Calculations on the Si2H6/Mo(321) adsorption system with optB88-vdW//rev-vdW-DF2 (remark: the same calculation in rev-vdW-DF2 missed its lab check on binding energies; some starts fell apart, so it may be short-lived) yield a harmonic free energy of adsorption at 10 Pa (200 °C) of -1.36 eV, a harmonic free energy of adsorption at 10 Pa (300 °C) of -1.10 eV and a harmonic free energy of adsorption at 10 Pa (400 °C) of -0.85 eV.